Q: What does r2SCAN+rVV10 give for C3H14F5N (space group P-1)?
A: The Bader partial charge averaged over C sites is 0.26 e, the Bader partial charge averaged over H sites is 0.30 e, the Bader partial charge averaged over N sites is -1.08 e and the Bader partial charge averaged over F sites is -0.79 e.

Q: What does r2SCAN+rVV10 give for Tl3La2ScSe6 (space group C2/m)?
A: The Bader partial charge averaged over Tl sites is 0.56 e, the Bader partial charge averaged over La sites is 1.83 e, the Bader partial charge averaged over Sc sites is 1.81 e and the Bader partial charge averaged over Se sites is -1.19 e.

Task: estimate the r2SCAN+U result for manganese(II) arsenate (space group P2_1/c).
Answer: Bader partial charge averaged over Mn sites 1.58 e, Bader partial charge averaged over As sites 2.82 e and Bader partial charge averaged over O sites -1.30 e

Task: estimate the r2SCAN+U result for Li5CoF8 (space group Cmmm).
Answer: Bader partial charge averaged over Li sites 0.92 e, Bader partial charge averaged over Co sites 1.73 e and Bader partial charge averaged over F sites -0.79 e

Q: What does DFT (r2SCAN) give for SrZn3 (space group Pmmn)?
A: The Bader partial charge averaged over Sr sites is 1.33 e and the Bader partial charge averaged over Zn sites is -0.44 e.

Q: What does DFT (r2SCAN) give for UPSe (space group P4/nmm)?
A: The Bader partial charge averaged over U sites is 1.80 e, the Bader partial charge averaged over P sites is -0.70 e and the Bader partial charge averaged over Se sites is -1.10 e.

Q: What does DFT (r2SCAN) give for Ca2LaIn9 (space group P4/mmm)?
A: The Bader partial charge averaged over Ca sites is 1.29 e, the Bader partial charge averaged over La sites is 1.23 e and the Bader partial charge averaged over In sites is -0.42 e.

Q: What does DFT (r2SCAN) give for HfAuZn2 (space group F-43m)?
A: The Bader partial charge averaged over Hf sites is 1.63 e, the Bader partial charge averaged over Au sites is -1.47 e and the Bader partial charge averaged over Zn sites is -0.08 e.

Q: What does DFT (r2SCAN) give for TiV3W2 (space group P-3m1)?
A: The Bader partial charge averaged over Ti sites is 1.29 e, the Bader partial charge averaged over V sites is 0.23 e and the Bader partial charge averaged over W sites is -1.00 e.

Task: estimate the DFT (r2SCAN) result for Ba8PtSi2O14 (space group C2/m).
Answer: Bader partial charge averaged over Ba sites 1.57 e, Bader partial charge averaged over Pt sites 1.43 e, Bader partial charge averaged over Si sites 3.28 e and Bader partial charge averaged over O sites -1.46 e

Task: estimate the r2SCAN+rVV10 result for Rb2PaUS6 (space group Fm-3m).
Answer: Bader partial charge averaged over Rb sites 0.85 e, Bader partial charge averaged over Pa sites 2.34 e, Bader partial charge averaged over U sites 2.18 e and Bader partial charge averaged over S sites -1.04 e

Task: estimate the DFT (r2SCAN) result for CuPdSe4 (space group P2/c).
Answer: Bader partial charge averaged over Cu sites 0.50 e, Bader partial charge averaged over Pd sites 0.22 e and Bader partial charge averaged over Se sites -0.18 e